Q: What does r²SCAN (VASP, on a learned potential's structure, cutoff ev: 450, mesh ang: 32, semicore: True) give for a Σ5(310) grain boundary in Mo with B in hole 1 and C in hole 2, in a 2-fold cell?
A: The energy of segregation per defect is -2.62 eV and the EGB is -0.81 J/m^2.

Task: estimate the DFT-r2SCAN result for a Σ27(552) grain boundary in W, second form, with F for its roomy atom.
Answer: energy of segregation per defect -1.31 eV and grain boundary expansion 0.877 Å

Q: What does PET-MAD (a learned potential) give for a (10-14) grain boundary in Ru, second form, with S in hole 3?
A: The energy of segregation per defect is -1.81 eV and the grain boundary expansion is 0.552 Å.

Task: estimate the DFT-r2SCAN result for a Σ7(123) Mo GB whose interstitial site 2 is occupied by S.
Answer: energy of segregation per defect -2.78 eV and grain boundary expansion 0.745 Å

Q: What does r²SCAN (VASP, on a learned potential's structure, cutoff ev: 450, mesh ang: 32) give for a Σ5(310) Cu grain boundary with C at interstitial sites 1 and 2?
A: The energy of segregation per defect is -0.51 eV and the EGB is 0.15 J/m^2.

Task: estimate the r²SCAN (VASP, on a learned potential's structure, cutoff ev: 450, mesh ang: 32) result for a Σ5(210) grain boundary in Cu with S for its tight atom, in a 2-fold cell.
Answer: energy of segregation per defect -1.07 eV and EGB 0.41 J/m^2

Q: What does r²SCAN (our DFT code, on a learned potential's structure, mesh ang: 32) give for the O-doped Mo Σ5(210) GB (tight-site substitution)?
A: The energy of segregation per defect is -2.95 eV.

Task: estimate the r²SCAN (VASP, on a learned potential's structure, cutoff ev: 450, mesh ang: 32, semicore: True) result for a (10-14) grain boundary in Ru with C in hole 1.
Answer: energy of segregation per defect -1.63 eV and EGB 0.92 J/m^2

Q: What does r²SCAN (VASP, on a learned potential's structure, cutoff ev: 450, mesh ang: 32, semicore: True) give for a Σ9(114) grain boundary in Mo, second form, with its roomy atom taken out and its tight atom taken out?
A: The energy of segregation per defect is -3.19 eV and the EGB is 2.194 J/m^2.

Q: What does DFT-r2SCAN give for the O-doped Cu Σ3(110) twist GB (interstitial site 1)?
A: The energy of segregation per defect is -0.77 eV, the EGB is 0.37 J/m^2, the grain boundary expansion is 0.474 Å and the specific grain boundary resistance is 0.616 fΩ m².

Task: estimate the PET-MAD (a learned potential) result for the Ir Σ27(115) GB with interstitial B at site 1 and with S and Si substituting for Ir at the expanded and compressed sites respectively.
Answer: energy of segregation per defect -1.35 eV, EGB -0.2 J/m^2 and grain boundary expansion 1.23 Å

Q: What does LDA (VASP, on a learned potential's structure, mesh ang: 30) give for a Σ3(111) grain boundary in Mo with C in hole 1, in a 2-fold cell?
A: The energy of segregation per defect is -2.45 eV.